DFT results

| Formula | Space group | Case | Theory | Valence band maximum below the vacuum level [eV] |
|---|---|---|---|---|
| BaSrF2I2 | P2_1/m | (010) surface plane, thickness t = 4.6 Å | PBEsol | 6.33 |